Calculated properties

- transition state for the gas-phase protolysis reaction In(CH3)3 + HCOOH → In(HCOO)(CH3)2 + CH4, on the S = 0 spin surface: ωB97X-D3(BJ) imaginary frequency magnitude 1105 cm-1, overall charge on the first reactant's atoms by Hirshfeld (stockholder) partitioning 0.08 e
- transition state of the gas-phase oxygen transfer MoO2Br2 + CO → MoOBr2 + CO2, along the triplet reaction coordinate: ωB97X-D3(BJ) imaginary frequency magnitude 465 cm-1, internuclear distance R(Mo–C) of the additional bond between the two reactant fragments 2.25 Å, Mo-C Mayer bond order (extra bond between the reactants) 0.34, overall charge on the first reactant's atoms by Hirshfeld (stockholder) partitioning -0.18 e, α minus β electron population on the first reactant's atoms 1.76
- transition state of the gas-phase ligand exchange MoCl5 + SiH3N(CH3)2 → Mo(N(CH3)2)Cl4 + SiH3Cl, doublet pathway: ωB97X-D3(BJ) imaginary frequency magnitude 125 cm-1, overall charge on the first reactant's atoms by Hirshfeld (stockholder) partitioning 0.02 e, α minus β electron population on the first reactant's atoms 1.00
- transition state of the gas-phase reaction MoO2Br2 + SiH3OSiOSiH3 → MoO2(SiBr(OSiH3)2)Br, singlet path, step 2 of 2; second reactant: a molecular model of a twofold Si, which is a silylene; surface modeled: silica: ωB97X-D3(BJ) imaginary frequency magnitude 28 cm-1, overall charge on the first reactant's atoms by Hirshfeld (stockholder) partitioning -0.12 e
- first-order saddle point on the gas-phase potential energy surface for H2O + cyclo[OSiH2OSiH2OSiH2OSiH2] → HOSiH2OSiH2OSiH2OSiH2OH, singlet path; second reactant: a molecular model of a siloxane ring of four Si; surface modeled: silica: ωB97X-D3(BJ) imaginary frequency magnitude 757 cm-1, overall charge on the first reactant's atoms by Hirshfeld (stockholder) partitioning 0.03 e
- the transition state of the gas-phase reaction Ru(C2H5)Cp(CO) + SiH3OH → RuH(OSiH3)(C2H5)Cp(CO), singlet path; second reactant: a molecular model of a lone silanol, in its smallest model; surface modeled: silica: ωB97X-D3(BJ) imaginary frequency magnitude 1102 cm-1, overall charge on the first reactant's atoms by Hirshfeld (stockholder) partitioning 0.27 e
- transition state of the gas-phase protolysis Ir(acac)(CO)2 + HCl → IrCl(CO)2 + Hacac, singlet path; Hacac: acetylacetone (enol), acac: acetylacetonate: ωB97X-D3(BJ) imaginary frequency magnitude 448 cm-1, overall charge on the first reactant's atoms by Hirshfeld (stockholder) partitioning 0.19 e
- transition state (TS) of MoF6(g) + Si(NH2)(OSiH3)3(g) → Mo(NH2)F5(g) + SiF(OSiH3)3(g), singlet path; second reactant: a molecular model of an amino group on oxide; surface modeled: silicon oxynitride: ωB97X-D3(BJ) imaginary frequency magnitude 61 cm-1, overall charge on the first reactant's atoms by Hirshfeld (stockholder) partitioning -0.03 e